Compound & Space group & System & Functional & Remark & Result \\
\hline
4H-CSi & - & mercury substituting for silicon, most stable configuration of each charge state & DFT-r2SCAN & not checked against measurements & trace of the relaxation volume tensor for q = -2, E_F at the VBM 12.3 Å³; relaxation volume at charge -2, Fermi level at the bottom of the conduction band 11.6 Å³; strain derivative of the defect formation energy, dE_f/dε, for biaxial tension in the (001) plane, q = -2, E_F at the VBM -246 meV/%; formation energy change per unit tensile strain under [100] uniaxial stress, q = -2, E_F at the valence band maximum -99 meV/% \\
cubic diamond (C) & - & substitutional boron, most stable configuration of each charge state & DFT-HSE06 & - & trace of the relaxation volume tensor for q = -1, E_F at the VBM 1.8 Å³; relaxation volume at charge -1, Fermi level at the bottom of the conduction band 0.9 Å³; strain derivative of the defect formation energy, dE_f/dε, for biaxial tension in the (001) plane, q = -1, E_F at the VBM -93 meV/%; formation energy change per unit tensile strain under [110] uniaxial stress, q = -1, E_F at the valence band maximum -46 meV/% \\
Ge & P6₃/mmc & substitutional Zr on the Ge site at the I3 (T2) (0001) stacking fault, in the q = 0 charge state & r2SCAN (VASP) & - & V_rel (far from the fault) 5.3 Å³ \\
diamond cubic Si & Fd-3m & In on Si's site next to interstitial Cu, in its lowest form at each charge & DFT-r2SCAN & - & relaxation volume in charge state 0 16.5 Å³; minimum dE_f/dε over defect orientations for biaxial tensile strain in the (001) plane, charge state 0 -129 meV/%; maximum dE_f/dε over defect orientations for biaxial tensile strain in the (001) plane, charge state 0 -120 meV/%; minimum ∂E_form/∂ε over orientations, uniaxial tension along [110] with lateral relaxation, charge state 0 -61 meV/%; strain derivative of the defect formation energy for uniaxial stress along [110] (tensile strain positive), charge state 0, maximum over defect orientations -52 meV/% \\
L12 Al₃Sc & Pm3̄m & silver substituting for aluminum & DFT-PBEsol & not checked against measurements & V_rel 1.7 Å³; minimum dE_f/dε over defect orientations for biaxial tensile strain in the (001) plane -32 meV/%; (dE_f/dε_∥)_max over orientations, (001) biaxial strain, tension positive -7 meV/%; strain derivative of the defect formation energy for uniaxial stress along [100] (tensile strain positive), minimum over defect orientations -13 meV/%; strain sensitivity of the defect formation energy under [100] uniaxial tensile stress, signed maximum over orientations 8 meV/% \\
beta-Ga₂O₃ & - & bismuth substituting for gallium, most stable configuration of each charge state & DD-r2SCAN & not checked against measurements & trace of the relaxation volume tensor for q = +2, E_F at the VBM 10.1 Å³; relaxation volume at charge +2, Fermi level at the bottom of the conduction band 24.5 Å³; strain derivative of the defect formation energy, dE_f/dε, for biaxial tension in the (001) plane, q = +2, E_F at the VBM -151 meV/%; formation energy change per unit tensile strain under [100] uniaxial stress, q = +2, E_F at the valence band maximum -15 meV/% \\
MgO & Fm-3m & B on Mg's site next to a vacancy of Mg, in its lowest form at each charge & HSEsol & not checked against measurements & relaxation volume in charge state 0 0.8 Å³ \\
AlN & - & nitrogen vacancy paired with boron substituting for aluminum, most stable configuration of each charge state & DFT-HSE06 & not checked against measurements & trace of the relaxation volume tensor for q = -1, E_F at the VBM -2.9 Å³; relaxation volume at charge -1, Fermi level at the bottom of the conduction band -9.9 Å³; strain derivative of the defect formation energy, dE_f/dε, for biaxial tension in the (001) plane, q = -1, E_F at the VBM -93 meV/%; strain derivative of the defect formation energy for uniaxial stress along [100] (tensile strain positive), charge state -1, E_F at the VBM, minimum over defect orientations -58 meV/%; maximum strain derivative of the defect formation energy over orientations, uniaxial tension along [100], charge state -1, Fermi level at the VBM -18 meV/% \\
α-Al₂O₃ & - & cadmium substituting for aluminum, most stable configuration of each charge state & DD-r2SCAN & not checked against measurements & trace of the relaxation volume tensor for q = -1, E_F at the VBM 12.1 Å³; relaxation volume at charge -1, Fermi level at the bottom of the conduction band 4.1 Å³; strain derivative of the defect formation energy, dE_f/dε, for biaxial tension in the (001) plane, q = -1, E_F at the VBM -474 meV/%; formation energy change per unit tensile strain under [100] uniaxial stress, q = -1, E_F at the valence band maximum -167 meV/% \\
zinc-blende GaP & F-43m & interstitial Ga, in its lowest form at each charge & DFT-r2SCAN & not checked against measurements & trace of the relaxation volume tensor for q = +1, E_F at the VBM 19.2 Å³; relaxation volume at charge +1, Fermi level at the bottom of the conduction band 16.1 Å³; strain derivative of the defect formation energy, dE_f/dε, for biaxial tension in the (001) plane, q = +1, E_F at the VBM -121 meV/%; formation energy change per unit tensile strain under [110] uniaxial stress, q = +1, E_F at the valence band maximum -59 meV/% \\
AlAu & P2₁/m & aluminum interstitial, beta = 92° & DFT-r2SCAN & - & relaxation volume in a 240-site supercell 18.1 Å³; minimum interatomic distance between the defect atom and Al 2.52 Å \\
cubic AsB & F4̄3m & sodium at an interstitial site, ground-state configuration along the migration path & DFT-r2SCAN & not checked against measurements & trace of the relaxation volume tensor for q = +1, E_F at the VBM 17.3 Å³; relaxation volume at charge +1, Fermi level at the bottom of the conduction band 16.2 Å³ \\
AlRe₂ & I4/mmm & aluminum interstitial & DFT-r2SCAN & a host atom left its site as it relaxed & relaxation volume in a 216-site supercell 21.0 Å³; minimum interatomic distance between the defect atom and Al 2.16 Å \\
BN & F-43m & O on N's site next to interstitial H, in its lowest form at each charge & DFT-r2SCAN & not checked against measurements & relaxation volume in charge state 0 4.7 Å³; dE_f/dε for biaxial strain in the (001) plane, tension positive, q = 0 -181 meV/%; minimum ∂E_form/∂ε over orientations, uniaxial tension along [110] with lateral relaxation, charge state 0 -125 meV/%; strain derivative of the defect formation energy for uniaxial stress along [110] (tensile strain positive), charge state 0, maximum over defect orientations -57 meV/% \\
Rh & - & gallium–vacancy pair, ground-state configuration along the migration path & DFT-PBEsol & this method missed its lab check & V_rel -4.3 Å³ \\
anatase (O₂Ti) & - & nitrogen substituting for oxygen paired with nitrogen substituting for oxygen, most stable configuration of each charge state & DFT-r2SCAN & not checked against measurements & trace of the relaxation volume tensor for q = +4, E_F at the VBM 17.7 Å³; relaxation volume at charge +4, Fermi level at the bottom of the conduction band 15.5 Å³; strain derivative of the defect formation energy, dE_f/dε, for biaxial tension in the (001) plane, q = +4, E_F at the VBM -153 meV/%; formation energy change per unit tensile strain under [100] uniaxial stress, q = +4, E_F at the valence band maximum -62 meV/% \\
NiSi & Pnma & palladium substituting for nickel & DFT-r2SCAN & - & relaxation volume in a 192-site supercell 6.1 Å³; minimum interatomic distance between the defect atom and Si 2.35 Å; QTAIM charge of the Pd defect atom -0.93 e \\
GaN & - & nitrogen vacancy paired with boron substituting for gallium, most stable configuration of each charge state & DFT-r2SCAN & not checked against measurements & trace of the relaxation volume tensor for q = +3, E_F at the VBM 1.2 Å³; relaxation volume at charge +3, Fermi level at the bottom of the conduction band 18.3 Å³; strain derivative of the defect formation energy, dE_f/dε, for biaxial tension in the (001) plane, q = +3, E_F at the VBM -158 meV/%; strain derivative of the defect formation energy for uniaxial stress along [100] (tensile strain positive), charge state +3, E_F at the VBM, minimum over defect orientations -83 meV/%; maximum strain derivative of the defect formation energy over orientations, uniaxial tension along [100], charge state +3, Fermi level at the VBM 5 meV/% \\
monoclinic HfO₂ & - & copper at an interstitial site, most stable configuration of each charge state & DFT-HSE06 & not checked against measurements & trace of the relaxation volume tensor for q = +1, E_F at the VBM 6.1 Å³; relaxation volume at charge +1, Fermi level at the bottom of the conduction band 6.2 Å³; strain derivative of the defect formation energy, dE_f/dε, for biaxial tension in the (001) plane, q = +1, E_F at the VBM -93 meV/%; formation energy change per unit tensile strain under [100] uniaxial stress, q = +1, E_F at the valence band maximum -10 meV/% \\
bixbyite In₂O₃ & Ia3̄ & iron substituting for indium, most stable configuration of each charge state & DD-r2SCAN & not checked against measurements & trace of the relaxation volume tensor for q = +1, E_F at the VBM -7.5 Å³; relaxation volume at charge +1, Fermi level at the bottom of the conduction band -1.8 Å³ \\
Mo & Im3̄m & N bound to a monovacancy, nearest neighbors of N: 5 Mo & DFT-r2SCAN & rough, from a coarse k-mesh & V_rel -3.4 Å³ \\
cubic Y2O3 & Ia-3 & N on O's site next to a vacancy of O, in the lowest form on its migration path & DFT-r2SCAN & a rival form or path lies close; not checked against measurements & trace of the relaxation volume tensor for q = +1, E_F at the VBM 4.2 Å³; relaxation volume at charge +1, Fermi level at the bottom of the conduction band 8.6 Å³ \\
Si₂Ta & P6₂22 & antisite tantalum on the silicon sublattice & DFT-r2SCAN & - & relaxation volume in a 162-site supercell 8.7 Å³; Q_Bader(Ta), antisite 0.66 e \\
W & - & substitutional gold & RPBE & the same calculation in PBEsol missed its lab check & V_rel 1.8 Å³; rate of change of formation energy with (110) in-plane biaxial tensile strain -39 meV/%; dE_f/dε (uniaxial stress ∥ [100], tensile ε > 0) -15 meV/% \\
β-Si3N4 & P63/m & Sn on Si's site, in its lowest form at each charge & DFT-r2SCAN & not checked against measurements & relaxation volume in charge state 0 11.7 Å³; dE_f/dε for biaxial strain in the (001) plane, tension positive, q = 0 -275 meV/%; minimum ∂E_form/∂ε over orientations, uniaxial tension along [100] with lateral relaxation, charge state 0 -102 meV/%; strain derivative of the defect formation energy for uniaxial stress along [100] (tensile strain positive), charge state 0, maximum over defect orientations -60 meV/% \\
quartz-type GeO₂ & - & fluorine substituting for oxygen, most stable configuration of each charge state & DFT-HSE06 & not checked against measurements & trace of the relaxation volume tensor for q = -1, E_F at the VBM 0.6 Å³; relaxation volume at charge -1, Fermi level at the bottom of the conduction band -8.3 Å³; strain derivative of the defect formation energy, dE_f/dε, for biaxial tension in the (001) plane, q = -1, E_F at the VBM -31 meV/%; strain derivative of the defect formation energy for uniaxial stress along [100] (tensile strain positive), charge state -1, E_F at the VBM, minimum over defect orientations -19 meV/%; maximum strain derivative of the defect formation energy over orientations, uniaxial tension along [100], charge state -1, Fermi level at the VBM -5 meV/% \\
Pt & Fm-3m & Zr on Pt's site & DFT-PBEsol & this method missed its lab check & V_rel 4.0 Å³; rate of change of formation energy with (111) in-plane biaxial tensile strain -56 meV/%; dE_f/dε (uniaxial stress ∥ [100], tensile ε > 0) -12 meV/% \\
hexagonal La₂O₃ & P3̄m1 & lanthanum vacancy paired with gallium substituting for lanthanum, ground-state configuration along the migration path & DFT-PBEsol & a rival form or path lies close; not checked against measurements & trace of the relaxation volume tensor for q = -3, E_F at the VBM -0.2 Å³; relaxation volume at charge -3, Fermi level at the bottom of the conduction band -1.2 Å³ \\
Ru & Fm-3m & P on Ru's site at the intrinsic stacking fault on (111) & r2SCAN (VASP) & - & V_rel (far from the fault) -1.0 Å³ \\
Ta & Im3̄m & substitutional bismuth & DFT-r2SCAN & - & relaxation volume in a 216-site supercell 6.3 Å³; minimum interatomic distance between the defect atom and Ta 2.98 Å; QTAIM charge of the Bi defect atom -0.86 e \\
HfO₄Zr & Pc & strontium substituting for hafnium, ordered alloy, ground-state structure in each charge state & DFT-r2SCAN & not checked against measurements & trace of the relaxation volume tensor for q = -2, E_F at the VBM 15.2 Å³; relaxation volume at charge -2, Fermi level at the bottom of the conduction band 11.0 Å³; strain derivative of the defect formation energy, dE_f/dε, for biaxial tension in the (001) plane, q = -2, E_F at the VBM -251 meV/%; formation energy change per unit tensile strain under [100] uniaxial stress, q = -2, E_F at the valence band maximum -31 meV/% \\
rhombohedral AlLaO₃ & R3̄c & oxygen vacancy, most stable configuration of each charge state & DFT-HSE06 & rough, as the host's stress is far from linear; not checked against measurements & trace of the relaxation volume tensor for q = +1, E_F at the VBM -0.7 Å³; relaxation volume at charge +1, Fermi level at the bottom of the conduction band -2.1 Å³ \\